{"formula": "orthorhombic Al₃RuNi", "sg": "#65", "xc": "HSE12s+SOC", "calculated VBM–CBM gap [eV]": 0.00}
{"formula": "AgCN", "sg": "R3m", "xc": "rVV10", "calculated VBM–CBM gap [eV]": 2.91}
{"formula": "tetragonal Mg₂Na₂AsP", "sg": "#115", "xc": "HSEsol", "calculated VBM–CBM gap [eV]": 1.94}
{"formula": "orthorhombic hafnium triselenide", "sg": "#63", "case": "-0.5% biaxial strain in the (010) plane", "xc": "HSE06+D3", "calculated VBM–CBM gap [eV]": 0.85, "experiment": "unstrained HfSe3 (ZrSe3 type, P21/m): optical gap 1.02 eV (diffuse reflectance spectroscopy)"}